When MoGe [P4/nmm] is calculated with r²SCAN, the c13 is 141.5 GPa, the c33 is 302.3 GPa, the c44 is 162.8 GPa, the VRH Poisson's ratio is 0.233, the longitudinal wave velocity of the polycrystalline aggregate is 6.343 km/s and the v_t (polycrystal) is 3.742 km/s.
We ran rSCAN on AlB2-type TaB2 and found that its density of states N(E) averaged over approximately E_F ± 0.4 eV is 0.324 states/eV per atom.
We ran HSE06 on Sr3CaO4 [Pm-3m] (+0.5% uniaxial strain along [001]) and found that its theoretical band gap is 4.8 eV.
We ran r2SCAN+D3(BJ) on TiPt2Se4Te2 [P-3m1] (+2% uniaxial strain along [11-20], other dimensions held) (remark: without LO-TO splitting) and found that its ω_max(Γ) is 269 1/cm.